Within r²SCAN+SOC, free holes in Bi₆GeSe₁₀ (space group R3̄m) (remark: The undoped crystal's own electrons and holes change the coefficient by 10 μV/K or more up to 10¹⁸ per cm³ at 300 K, up to 10¹⁹ at 600 K and up to 10²⁰ at 900 K, and the second set's often at heavier doping and lower temperature too. Those values, of which some even have their sign reversed, hang on the gap, and on giving electrons and holes the same relaxation time. r2SCAN usually makes a gap too narrow. HSE06 gives these bands a gap of 0.18 eV) is found to have a Seebeck coefficient at 300 K (doping 1e+18 per cm³) of 181 μV/K, a Seebeck coefficient at 300 K (doping 1e+19 per cm³) of 151 μV/K, a Seebeck coefficient at 300 K (doping 1e+20 per cm³) of 140 μV/K and a Seebeck coefficient at 300 K (doping 1e+21 per cm³) of 46 μV/K. Negative charge carriers (e⁻) in cesium tetrafluoroaurate (space group Immm) was studied in HSE06+SOC, where its Seebeck coefficient at 300 K (doping 1e+18 per cm³) equals -734 μV/K, its Seebeck coefficient at 300 K (doping 1e+19 per cm³) equals -535 μV/K, its Seebeck coefficient at 300 K (doping 1e+20 per cm³) equals -336 μV/K and its Seebeck coefficient at 300 K (doping 1e+21 per cm³) equals -133 μV/K. Free holes in Sr₆BiAl(BO₃)₆ (space group R3̄) was studied in r²SCAN+SOC, where its Seebeck coefficient at 300 K (doping 1e+18 per cm³) equals 705 μV/K, its Seebeck coefficient at 300 K (doping 1e+19 per cm³) equals 507 μV/K, its Seebeck coefficient at 300 K (doping 1e+20 per cm³) equals 308 μV/K and its Seebeck coefficient at 300 K (doping 1e+21 per cm³) equals 105 μV/K. Negative charge carriers (e⁻) in Na₂PdP₂O₇ (space group C2/c) was studied in r²SCAN+SOC (remark: The electrons are so heavy that they may hop rather than move in bands, which the calculation assumes), where its Seebeck coefficient at 300 K (doping 1e+18 per cm³) equals -723 μV/K, its Seebeck coefficient at 300 K (doping 1e+19 per cm³) equals -524 μV/K, its Seebeck coefficient at 300 K (doping 1e+20 per cm³) equals -326 μV/K and its Seebeck coefficient at 300 K (doping 1e+21 per cm³) equals -127 μV/K.